Simulation summary

| compound | theory | remark | result |
|---|---|---|---|
| single W adatom on clean TiN(100) | rev-vdW-DF2 | the same calculation in r2SCAN+rVV10 missed its lab check on barriers | hopping diffusion barrier in the easiest direction 0.543 eV |
| single Pt adatom on clean AlN(10-10) | r²SCAN+rVV10 | this method missed its lab check on barriers | hopping diffusion barrier in the easiest direction 0.699 eV |
| Ru adatom (single) on Ru(0001), top layer Ru_3Bi in composition | r²SCAN+rVV10 | not checked against measurements; the program warned about an electronic state; the slab's magnetism may be an artefact; the clean slab's structure differs between functionals; the added element's arrangement is assumed | hopping diffusion barrier in the easiest direction 0.941 eV; barrier for exchange with a surface atom 0.653 eV |
| a single Nb adatom on bare θ-TaN(0001), ending in Ta | r²SCAN+rVV10 | this method missed its lab check on barriers; the program warned about an electronic state; the slab's magnetism may be an artefact | hopping diffusion barrier in the easiest direction 0.165 eV |